First-principles data

At the ωB97X-D3(BJ) level, the reactant complex (RC) for Al(CH3)3 + (CH3)2NNH2 → Al(CH3N(CH3)NH)(CH3)2 + CH4 (protolysis, gas phase) (singlet state) shows an Al–C distance (bond broken in the reaction) of 1.98 Å, a Mayer bond order of the Al–C bond broken in the reaction of 1.03, a H–N distance (bond broken in the reaction) of 1.02 Å, a Mayer bond order of the H–N bond broken in the reaction of 0.97, an aluminum–nitrogen distance for the bond that the reaction forms of 2.06 Å and a Mayer bond order for the aluminum–nitrogen bond established in the course of the reaction of 0.49. According to ωB97X-D3(BJ), an intermediate of the gas-phase ligand exchange AlH(CH3CH(CH3)O)(CH3) + BH3 → AlH2(CH3CH(CH3)O) + BH2CH3 (S = 0, new bonds formed and old bonds not yet broken) has an Al–C distance (bond broken in the reaction) of 2.16 Å, a Mayer bond order of the Al–C bond broken in the reaction of 0.43, a B–H distance (bond broken in the reaction) of 1.29 Å, a Mayer bond order of the B–H bond broken in the reaction of 0.52, an aluminum–hydrogen distance for the bond that the reaction forms of 1.73 Å and a Mayer bond order for the aluminum–hydrogen bond established in the course of the reaction of 0.43. At the ωB97X-D3(BJ) level, gas-phase ligand exchange between AlH(CH3)Cl and BH3 to form AlH2Cl and BH2CH3 shows an Al–C bond distance (reacting bond, first reactant) of 1.94 Å, a Mayer bond index for the Al-C bond that reacts in the first reactant of 1.10, a Hirshfeld charge of Al in the first reactant of 0.55 e, a second reactant's reacting B–H bond length of 1.20 Å, a B–H Mayer bond order in the second reactant (reacting bond) of 0.98 and a Hirshfeld charge of the boron atom in the second reactant of 0.18 e. According to ωB97X-D3(BJ), the transition state of the gas-phase ligand exchange Co(EtCp)2 + AlH3 → CoH(EtCp) + AlH2(EtCp) (doublet path, step 1 of 2) has an aluminum–carbon distance for the bond that the reaction forms of 2.26 Å and a Mayer bond order for the aluminum–carbon bond established in the course of the reaction of 0.49. According to ωB97X-D3(BJ), the transition state of the gas-phase ligand exchange Ti(CH3)2Cp2 + AlCl3 → Ti(CH3)Cp2Cl + Al(CH3)Cl2 (S = 0 pathway) has an incipient Al–C bond distance of 1.96 Å and a Mayer bond order of the developing aluminum–carbon bond of 0.94. At the ωB97X-D3(BJ) level, the protonolysis reaction Al(C2H5)3(g) + PH3(g) → Al(C2H5)2(PH2)(g) + C2H6(g) shows an Al–C bond distance (reacting bond, first reactant) of 1.96 Å, a Mayer bond index for the Al-C bond that reacts in the first reactant of 1.03, a Hirshfeld charge of Al in the first reactant of 0.57 e, a second reactant's reacting H–P bond length of 1.42 Å and a H–P Mayer bond order in the second reactant (reacting bond) of 0.98. According to ωB97X-D3(BJ), the transition state of the gas-phase ligand exchange Ir(CH2CHCHCH2)Cp + Al(CH3)3 → Ir(CH2CHCHCH2)(CH3) + Al(CH3)2Cp (singlet pathway, elementary step 1 of 2) has an aluminum–carbon distance for the bond that the reaction forms of 2.45 Å and a Mayer bond order for the aluminum–carbon bond established in the course of the reaction of 0.30.